rev-vdW-DF2//r2SCAN+rVV10 run on a rearranged form of bare C54-TiSi2(001), after adsorbing 3.8 Cl per nm², 1.57 nm² cell (remark: a rebuilt layer, which a real surface needn't reach) finished: surface work function = 5.55 eV, ΔΦ relative to the unmodified surface = 0.97 eV
r2SCAN+rVV10 run on P42/nmc tetragonal Hf0.5Zr0.5O2, Ba on 6.25% of cation sites, compensating O vacancies on 3.12% of O sites, -2% biaxial strain relative to the polar phase's (111) plane, lowest-energy orientation for this phase, one Hf15Zr15Ba2O62 SQS cell (remark: the tetragonal cell is distorted, and is tetragonal only on average) finished: ρ = 8.119 g/cm3, effective polar phonon wavenumber = 281 cm^-1
HSE run on beta-Si3N4, (Mg_Si + O_N) complex, charge +1, spin 1, on the N site with 3 Si at a mean 1.74 Å, about C1 symmetry, nucleus: Si with 4 N at 1.72 to 1.74 Å, 4.11 Å from the atom with the most spin, mean of 2 alike (remark: the isotropic part lacks core polarization) finished: isotropic ²⁹Si hyperfine parameter A_iso = 13.7 MHz, ²⁹Si dipolar hyperfine coupling T (A∥ = a_iso + 2T) = 0.12 MHz
binary-encounter-Bethe (BEB) theory on Hartree-Fock orbitals with an ωB97M-V threshold run on gaseous CrO2H2, name: dihydridodioxochromium (remark: not checked against measurements; its ionization threshold is unsure; Hartree-Fock's electronic state may differ from DFT's) finished: electron-impact ionization rate constant (Maxwellian EEDF, T_e = 2 eV) = 4.5e-17 m³/s, electron-impact ionization rate constant (Maxwellian EEDF, T_e = 3 eV) = 5.6e-16 m³/s, electron-impact ionization rate constant (Maxwellian EEDF, T_e = 5 eV) = 5.1e-15 m³/s, electron-impact ionization rate constant (Maxwellian EEDF, T_e = 10 eV) = 3.4e-14 m³/s
PBEsol + defect scattering theory run on LiAl (space group Fd-3m), Li vacancy (remark: not checked against measurements; may not be converged with the cell's size) finished: residual resistivity per atomic percent in the dilute limit = 2.68 μΩ cm per at.%
r2SCAN + a wind-force scattering model run on W (space group Im-3m), exchange of a solute Ge atom with a neighboring W vacancy, jump distance 2.74 Å, fractional displacement (0.5, 0.5, 0.5) (remark: this method missed its lab check; its sign is often wrong in transition metals) finished: wind effective valence times resistivity, K, with the current parallel to the atomic jump (negative sign for a wind force along the electron flow) = 44 micro-ohm cm
r2SCAN-D4/SMD//B3LYP-D4 run on aqueous cleavage of the Si-O bond of Si(OSiH3)F2-OSiH3 (a cluster model of SiO2) by water (helped by NH4⁺), associative attack at 1 molar etchant, with 3 more water molecules included explicitly (remark: this method missed its lab check) finished: Gibbs free energy barrier at 25 °C (largest rise from the reactants or any preceding minimum) = 52.2 kJ mol⁻¹, decadic logarithm of the Eyring–Polanyi rate per bond in s⁻¹ at 25 °C with etchant at 1 mol dm⁻³ = 3.7
HSE06 on r2SCAN geometries run on amorphous mixed oxide of indium, gallium and zinc in the atomic proportions 2:2:1, O atom (bonded to 1 In, 2 Ga and 1 Zn at 1.90 to 2.19 Å), pristine, quenched model 2 (remark: such values missed their lab check; a learned potential made the glass) finished: ¹⁷O QCC (C_Q) = -3.82 MHz